Computed values

## amorphous InGaZnO₄ with a low mass density of 4.75 g cm⁻³, Zn atom (bonded to 4 O; 3.10 Å from the defect) at interstitial H (charge -1; as H on metal; nearest metals Ga at 1.6 Å, In at 2.9 Å, Zn at 2.9 Å, In at 3.1 Å and Zn at 3.1 Å)
LAK on r2SCAN geometries results
remark: such values missed their lab check; a learned potential made the glass; the structure isn't a minimum in HSE06; usually not the lowest form at this charge; includes a lasting rearrangement of the glass
⁶⁷Zn NQCC (C_Q): 18.3 MHz